Calculated properties

[DFT (PBE)] ReS2SeTeW (Pm, no. 6) (remark: doubtful: it includes the strain energy of another functional's geometry): alloy formation enthalpy from the Pm parent compounds WReS2Se2 and WReS2Te2 = -4.287 meV atom⁻¹